First-principles data

clean C54-type TiSi2(001) in comparison with amorphous SiO2 at a surface OH concentration of 4.1 per nm², initial uptake of bis(tert-butylimido)bis(dimethylamido)molybdenum with no inhibitor, 10 Pa precursor partial pressure
functional: transition-state theory on rev-vdW-DF2//r2SCAN+rVV10 (no better than guessing on published processes)
remark: this method missed its lab check on sticking probabilities; first steps on ideal surfaces, not a film's selectivity; one patch of a glass that a learned potential made; the slab has a lower form; this approach missed its lab check on selectivity; uptake on SiO2 may be too high; uptake on TiSi2(001) may be too high
lg of the uptake rate on TiSi2(001) relative to that on SiO2, at 150 °C: 0.0
lg of the uptake rate on TiSi2(001) relative to that on SiO2, at 250 °C: 0.0
lg of the uptake rate on TiSi2(001) relative to that on SiO2, at 350 °C: 0.0